gaseous Ti(SiMe3)Cl3, name: trichloro(trimethylsilyl)titanium; ωB97M-V//ωB97X-D3(BJ) (remark: not checked against measurements); first vertical ionization energy: 8.72 eV; adiabatic ionization energy (rearranged cation): 6.75 eV; vertical electron affinity EA_v: 1.77 eV; EA_adiab: 2.40 eV; anion vertical detachment energy: 2.85 eV
gaseous WOF2, name: difluorooxotungsten; ωB97M-V//ωB97X-D3(BJ) (remark: not checked against measurements); first vertical ionization energy: 9.46 eV; adiabatic ionization energy: 9.32 eV; vertical electron affinity EA_v: 1.20 eV; EA_adiab: 1.51 eV; anion vertical detachment energy: 1.94 eV
gaseous Zr(vinyl)4, name: tetravinylzirconium; r²SCAN-D4//ωB97X-D3(BJ) (remark: not checked against measurements); first vertical ionization energy: 8.25 eV; adiabatic ionization energy (rearranged cation): 5.01 eV; EA_adiab: 0.75 eV; anion vertical detachment energy: 1.11 eV
gaseous RuMeF3, name: trifluoro(methyl)ruthenium; ωB97M-V//ωB97X-D3(BJ) (remark: not checked against measurements; a ground state's spin is unsure); first vertical ionization energy: 10.31 eV; vertical electron affinity EA_v: 2.24 eV; EA_adiab: 3.17 eV
gaseous Ga(NEt2)3, name: tris(diethylamido)gallium; B2GP-PLYP-D3(BJ)//ωB97X-D3(BJ); first vertical ionization energy: 7.39 eV
gaseous SnCl3(dmae), name: trichloro(2-dimethylaminoethoxo)tin; r²SCAN-D4//ωB97X-D3(BJ) (remark: not checked against measurements); first vertical ionization energy: 9.50 eV; adiabatic ionization energy (rearranged cation): 8.00 eV; vertical electron affinity EA_v: 0.47 eV; EA_adiab: 1.90 eV; anion vertical detachment energy: 2.93 eV
gaseous SnCl2(AsH3), name: (arsine)dichlorotin; PBE0-D3(BJ)//ωB97X-D3(BJ) (remark: not checked against measurements); first vertical ionization energy: 9.07 eV; adiabatic ionization energy: 8.64 eV; vertical electron affinity EA_v: 0.50 eV; adiabatic electron affinity for forming the anion as weakly bound fragments: 1.43 eV; VDE (fragmented anion, loosely held together): 1.88 eV
gaseous NiHI, name: hydridoiodonickel; PBE0-D3(BJ)//ωB97X-D3(BJ) (remark: not checked against measurements); first vertical ionization energy: 9.42 eV; adiabatic ionization energy (rearranged cation): 8.08 eV; EA_adiab: 2.58 eV
gaseous ZrI, name: zirconium monoiodide; ωB97M-V//ωB97X-D3(BJ) (remark: a ground state's spin is unsure); first vertical ionization energy: 6.49 eV
gaseous EtSH, name: ethanethiol; ωB97M-V//ωB97X-D3(BJ); first vertical ionization energy: 9.27 eV; adiabatic ionization energy: 9.17 eV
gaseous V(SH)3, name: tris(sulfanyl)vanadium; r²SCAN-D4//ωB97X-D3(BJ) (remark: not checked against measurements); first vertical ionization energy: 8.35 eV; adiabatic ionization energy: 7.94 eV; vertical electron affinity EA_v: 1.75 eV; EA_adiab: 2.14 eV; anion vertical detachment energy: 2.56 eV
gaseous YF, name: yttrium monofluoride; CCSD(T)//ωB97X-D3(BJ) (remark: not checked against measurements); first vertical ionization energy: 6.73 eV; vertical electron affinity EA_v: 0.28 eV
gaseous SnMe2F, name: fluorodimethyltin; ωB97M-V//ωB97X-D3(BJ) (remark: not checked against measurements); first vertical ionization energy: 8.06 eV; adiabatic ionization energy: 7.07 eV; vertical electron affinity EA_v: 1.48 eV; EA_adiab: 2.12 eV; anion vertical detachment energy: 2.49 eV
gaseous InMe2(OMe), name: methoxodimethylindium; PBE0-D3(BJ)//ωB97X-D3(BJ) (remark: not checked against measurements); first vertical ionization energy: 8.90 eV; adiabatic ionization energy: 8.07 eV; EA_adiab: 0.51 eV; anion vertical detachment energy: 1.33 eV
gaseous LaI3, name: lanthanum triiodide; CCSD(T)//ωB97X-D3(BJ); first vertical ionization energy: 9.53 eV
gaseous Ru(C2H4)(CO)2, name: dicarbonyl(ethylene)ruthenium; PBE0-D3(BJ)//ωB97X-D3(BJ) (remark: not checked against measurements); first vertical ionization energy: 8.21 eV; adiabatic ionization energy: 7.21 eV; vertical electron affinity EA_v: 0.80 eV; EA_adiab: 1.56 eV; anion vertical detachment energy: 2.78 eV
gaseous CI3, name: triiodomethyl radical; ωB97M-V//ωB97X-D3(BJ) (remark: not checked against measurements); first vertical ionization energy: 7.54 eV; vertical electron affinity EA_v: 1.39 eV; EA_adiab: 2.38 eV; anion vertical detachment energy: 3.14 eV
gaseous AlH3(OH2), name: aquatrihydridoaluminium; ωB97M-V//ωB97X-D3(BJ) (remark: not checked against measurements); first vertical ionization energy: 10.23 eV; adiabatic ionization energy: 9.04 eV
gaseous TaOBr, name: bromooxotantalum; PBE0-D3(BJ)//ωB97X-D3(BJ) (remark: not checked against measurements; a ground state's spin is unsure); first vertical ionization energy: 8.12 eV; adiabatic ionization energy: 7.85 eV; vertical electron affinity EA_v: 1.67 eV; EA_adiab: 1.75 eV
gaseous NbI4, name: niobium tetraiodide; PBE0-D3(BJ)//ωB97X-D3(BJ) (remark: not checked against measurements); first vertical ionization energy: 7.10 eV; adiabatic ionization energy: 7.14 eV; EA_adiab: 2.96 eV
gaseous ZnMe(dmae), name: (2-dimethylaminoethoxo)(methyl)zinc; ωB97M-V//ωB97X-D3(BJ) (remark: not checked against measurements); first vertical ionization energy: 8.72 eV; adiabatic ionization energy (rearranged cation): 7.67 eV
gaseous AlMe2(NMe2), name: (dimethylamido)dimethylaluminium; B2GP-PLYP-D3(BJ)//ωB97X-D3(BJ); first vertical ionization energy: 8.16 eV
gaseous ZrCp(NH2), name: amido(cyclopentadienyl)zirconium; ωB97M-V//ωB97X-D3(BJ) (remark: not checked against measurements); first vertical ionization energy: 5.63 eV; adiabatic ionization energy: 5.61 eV; vertical electron affinity EA_v: 0.11 eV
gaseous AlMe(NH3), name: ammine(methyl)aluminium; r²SCAN-D4//ωB97X-D3(BJ) (remark: not checked against measurements); first vertical ionization energy: 6.33 eV; adiabatic ionization energy: 6.03 eV